NaMoP2O7 [No. 14] was studied in r²SCAN+U, where its formation energy from the elements equals -2.45 eV atom⁻¹.
BaAgP3O9 [No. 19] was studied in r2SCAN, where its formation energy from the elements equals -2.37 eV atom⁻¹.
BaSrZr2O6 [No. 123] was studied in r2SCAN, where its formation energy from the elements equals -3.57 eV atom⁻¹.
Within r²SCAN+rVV10, CaMg2BiP [No. 156] is found to have a formation energy from the elements of -0.86 eV atom⁻¹.
Within r2SCAN, Y2CoAl4Ge2 [I4/mmm] is found to have a formation energy from the elements of -0.68 eV atom⁻¹.
Within r2SCAN, NbPd5Pt6 [No. 71] is found to have a formation energy from the elements of -0.30 eV atom⁻¹.
Ca2Ti6O11N2 [No. 8] was studied in r2SCAN, where its formation energy from the elements equals -3.03 eV atom⁻¹.
Zr3Ti [Imm2] was studied in r2SCAN, where its formation energy from the elements equals 0.06 eV atom⁻¹.
Within r²SCAN+U, NiCoPuO6 [No. 163] is found to have a formation energy from the elements of -1.65 eV atom⁻¹.
CsPuCl6 [No. 163] was studied in r²SCAN+rVV10, where its formation energy from the elements equals -1.96 eV atom⁻¹.
AgGa(SeO4)2 [No. 12] was studied in r2SCAN, where its formation energy from the elements equals -0.90 eV atom⁻¹.
Cs2LiAlBr6 [Fm-3m] was studied in r²SCAN+rVV10, where its formation energy from the elements equals -1.71 eV atom⁻¹.
HfNb3Ga2C2 [No. 156] was studied in r2SCAN, where its formation energy from the elements equals -0.67 eV atom⁻¹.
Within r2SCAN, BaCaAu4 [P6/mmm] is found to have a formation energy from the elements of -0.79 eV atom⁻¹.
Hf4AuSi4 [No. 12] was studied in r2SCAN, where its formation energy from the elements equals -0.76 eV atom⁻¹.
Cr2AgAu9 [No. 123] was studied in r2SCAN, where its formation energy from the elements equals -0.06 eV atom⁻¹.